First-principles data

r²SCAN with HSE06 band edges predicts that Si(001) contacted by Er₃Si₅, with Li segregation (remark: this method failed its lab check; 4f levels left out) has an n-SBH of 0.14 eV and a p-SBH of 0.98 eV.